{"formula": "InGaAlP3", "sg": "P3m1, trigonal", "xc": "HSE06@PBE", "calculated smallest direct gap [eV]": 1.943}
{"formula": "Fe2CoPtNi4", "sg": "Pmmm, orthorhombic", "case": "+0.75% shear strain between [100] and [010]", "xc": "DFT-PBEsol", "mean distance to the nearest neighbour [Å]": 2.463, "shortest distance from Pt to its first shell of neighbours [Å]": 2.520, "longest distance from Pt to its first shell of neighbours [Å]": 2.583}